formula & symmetry & experiment & theory & ρ_calc [g/cc] & cohesive energy per atom [eV atom⁻¹] \\
\hline
rhombohedral lead metagermanate & R-3 & PbGeO3 (phase not stated): density 6.54 g/cm³ (single crystal) & DFT (r2SCAN) & 6.01 & 4.67 \\